Computed values

Crystal, Symmetry, System, Functional, Remark, Result, experiment
TiTa₂Fe₃, "P4/mmm, No. 123", "point defect V_Fe× (14-fold site), supercell of 24 atoms", r2SCAN+rVV10, doubtful, density of states within about 0.4 eV of the Fermi energy 0.679 states/eV per atom; electron spin polarization in an energy window around E_F 37.35 %; total spin magnetic moment of the cell 6.715 μ_B; maximum atom-resolved spin moment 1.532 μ_B, -
In₂Ga₅AlP₈, "P3m1, No. 156", "point defect V_In× (site 1 of 2), pure-element reservoirs, 48-atom supercell", r²SCAN, -, energy of formation 3.7 eV, -
ordered Zr₀.₅Ti₀.₅Zn₂, "F4̄3m, No. 216", -, GGA-PBEsol, -, density of states within about 0.4 eV of the Fermi energy 0.707 states/eV per atom; electron spin polarization in an energy window around E_F -18.83 %; maximum atom-resolved spin moment 1.140 μ_B, -
CoTi2S4, C2/m, "(010) surface, 5.0 Å film", GGA-PBEsol, -, work function φ 5.0 eV, -
In₃Al₂P₄Sb, "R3m, No. 160", "(112̄0) face, d_slab = 8.3 Å", mBEEF, -, valence band maximum below the vacuum level 5.5 eV, -
Al₃B₂As₅, "Imm2, No. 44", "(100) face, d_slab = 5.6 Å", GGA-PBEsol, -, calculated bandgap 0.0 eV, -
In₂Al₂AsSb₃, "P3m1, No. 156", "(112̄0) face, d_slab = 4.4 Å", GGA-PBEsol, -, valence band maximum below the vacuum level 5.3 eV, -
La₂MoO₅, "I4/m, No. 87", "point defect Nb_Mo, substitution level 1/4", r2SCAN+rVV10, doubtful, substitution energy -1.6 eV, -
BaCuPS₄, "I4̄, No. 82", "(100) face, d_slab = 16.9 Å", HSE, -, calculated lowest direct band-gap energy E_dir 3.324 eV, -
δ-Pd₂Al₃, -, "point defect Ca_Pd, substitution level 1/18", MVS, -, density of states within about 0.4 eV of the Fermi energy 0.231 states/eV per atom, -
Zr4AgZn, P4/mmm, -, r2SCAN+D3(BJ)-ATM, -, formation enthalpy -0.2 eV/atom, -
wurtzite BP, "P6₃mc, No. 186", "point defect Sn_B, doped with 2.78% tin", HSE, -, calculated max. energy gap near E_F 1.598 eV; calculated HOMO-LUMO energy gap ΔE_HL 0.000 eV, "undoped BP (adamantine, F-43m): band gap 2.0 eV (300 K)"
NbNiSi, "P4/nmm, No. 129", "(100) face, d_slab = 8.8 Å", MS-B86bl, -, work function φ 4.2 eV, -
La8Ag2Al, C2/m, "(110) surface, 9.8 Å film", HSE, doubtful: it includes the strain energy of another functional's geometry, γ_surf 0.9 J/m², -
wurtzite-stannite Cu₂HgSiS₄, -, "point defect Nb_Si, substitution level 1/4", SOGGA11, -, total spin magnetic moment of the cell 0.926 μ_B; maximum atom-resolved spin moment 0.441 μ_B, -
Ca2Cu3ZnGa4, P-4m2, "neutral Ga-on-Cu antisite (4-fold site), 30-atom cell", GGA-PBEsol, -, density of states within about 0.4 eV of the Fermi energy 0.387 states/eV per atom, -
AgCo₂NiF₈, "Cmmm, No. 65", "(100) face, d_slab = 9.9 Å", HSE, not the ground state, maximum atom-resolved spin moment 2.917 μ_B, -
Fe₄Co₈In₃Ga, "Pm3̄m, No. 221", -, OFR2, doubtful: it includes the strain energy of another functional's geometry, formation enthalpy 0.0 eV/atom, -
AgBC₄P₃N, "R3m, No. 160", -, r²SCAN, -, calculated bandgap 3.4 eV, -
NaCNS, Pnma, "(110) surface, 9.6 Å film", r2SCAN+D3(BJ), -, γ_surf 0.4 J/m², -
W₃S₄Te₂, "Cm, No. 8", "point defect Se_Te (site 1 of 2), substitution level 1/6", HSE06+D3(BJ), -, calculated max. energy gap near E_F 1.116 eV; calculated HOMO-LUMO energy gap ΔE_HL 1.116 eV, -
MgTiN2, Pnma, -, GGA-PBEsol, -, cell volume per atom 11 Å³/atom, -
VSnS₂Se₂, "P2/m, No. 10", "2D form, 2-layer-thick film", PBEsol+SOC, "doubtful: the cells may differ in a second way, such as a distortion that only some of them made, so their differences needn't come from the stated change", density of states within about 0.2 eV of the Fermi energy 0.523 states/eV per atom; maximum atom-resolved spin moment 0.852 μ_B, -
ScInS₃, "Cmc2₁, No. 36", "2D form, 2-layer-thick film", DFT-LDA, -, valence band maximum below the vacuum level 6.6 eV, -
Ti₃Pd₅, "Ibam, No. 72", "point defect Cᵢ×, 32-atom host supercell, Pd-rich regime", GGA-PBEsol, doubtful: it relaxed to a cell whose proportions differ from the given one's by over 8%, energy of formation 0.2 eV, -
In₃GaAl₄P₈, "P3m1, No. 156", "point defect Ge_Al (site 2 of 4), substitution level 1/12", PET-OMat-S (machine-learned potential), -, substitution energy 1.6 eV, -
Pb₂Cd₂SnSe₅, "R3̄m, No. 166", "(010) face, d_slab = 8.4 Å", DFT-LDA, doubtful: it includes the strain energy of another functional's geometry, γ_surf 0.5 J/m², -
Ba₅ZnIn₂, -, "slab cut parallel to the (010) plane, ca. 7 Å thick, in the ordered crystal's own setting, outermost Ba sites occupied by La", DFT-LDA, -, density of states within about 0.2 eV of the Fermi energy 1.442 states/eV per atom, -
CaRhAl11, P-1, "neutral Al interstitial, 26-atom cell", HSE, -, density of states within about 0.4 eV of the Fermi energy 0.330 states/eV per atom, -
chalcopyrite CuGaTe₂, "I4̄2d, No. 122", "point defect Fe_Cu, substitution level 1/8", GGA-PBEsol, -, substitution energy 1.1 eV, -
Ti₅Sn₃, "P6₃/mcm, No. 193", "point defect Hf_Ti (15-fold site), substitution level 1/20", r2SCAN+SOC, -, density of states within about 0.4 eV of the Fermi energy 0.820 states/eV per atom, -
Na₃Sr₂CaSb₂Bi, "Amm2, No. 38", "point defect V_Bi×, supercell of 36 atoms", r2SCAN+rVV10, -, total spin magnetic moment of the cell 1 μ_B; maximum atom-resolved spin moment 0.080 μ_B, -